Computed values

- TbRbP$_4$O$_{12}$ (#14): DFT (r2SCAN) rubidium 4p occupation number per atom 6.0, VBM-referenced center of mass of the occupied Rb 4p partial DOS -8.06 eV, terbium 5d occupation number per atom 1.1, VBM-referenced center of mass of the occupied Tb 5d partial DOS -3.43 eV, phosphorus 3p occupation number per atom 1.1, VBM-referenced center of mass of the occupied P 3p partial DOS -5.40 eV
- SnGaIn$_2$Ba (#44): DFT (r2SCAN) barium 5p occupation number per atom 6.0, Ba 5p-band center vs. E$_F$ (occupied states) -14.51 eV, indium 5s occupation number per atom 1.1, In 5s-band center vs. E$_F$ (occupied states) -5.97 eV, indium 5p occupation number per atom 2.2, In 5p-band center vs. E$_F$ (occupied states) -3.29 eV
- GaCrRh$_2$ (#123): DFT (r2SCAN) gallium 4p occupation number per atom 2.2, Ga 4p-band center vs. E$_F$ (occupied states) -4.03 eV
- MnFeB$_2$O$_6$ (#2): r²SCAN+U manganese 3d occupation number per atom 4.9, VBM-referenced center of mass of the occupied Mn 3d partial DOS -3.90 eV, iron 3d occupation number per atom 5.6, VBM-referenced center of mass of the occupied Fe 3d partial DOS -6.52 eV, boron 2p occupation number per atom 1.0, VBM-referenced center of mass of the occupied B 2p partial DOS -5.65 eV